First-principles data

compound	symmetry	case	method	remark	highest optical phonon frequency at Γ [cm⁻¹]
PbSi$_{5}$	C2/m	(001)-plane biaxial strain: -1.2%	DFT-r2SCAN	without LO-TO splitting	505
B$_{2}$ReTi	Amm2	-	PET-OMat-S (machine-learned potential)	without LO-TO splitting	684
ordered Hg$_{0.2}$Zn$_{0.8}$Se$_{0.8}$Te$_{0.2}$	Imm2	-	DFT-PBEsol	without LO-TO splitting	225
Br$_{6}$PRb	C2/m	-	rev-vdW-DF2	without LO-TO splitting	327
ReWSe3Te	P3m1	-	rVV10	without LO-TO splitting	282
Ag$_{2}$SiSnSr	I4mm	-	DFT-HSE06	without LO-TO splitting	288
double perovskite Sr2AlTaO6	Fm-3m	+1.2% uniaxial strain along [001]	DFT-PBEsol	without LO-TO splitting	853
Nb2Pd2LiAg	Amm2	-	DFT-r2SCAN	without LO-TO splitting	429
Ni3Sn	I4/mmm	-1% biaxial strain in the (110) plane	DFT-r2SCAN	without LO-TO splitting	266
InSi$_{2}$	R$\bar{3}$m	-	HSE12s	without LO-TO splitting	465
SiTa$_{2}$	I4/mcm	-	SevenNet-l3i5 (machine-learned potential)	without LO-TO splitting	392
Ag$_{2}$PdPt$_{5}$	Immm	-	DFT-HSE06	without LO-TO splitting	217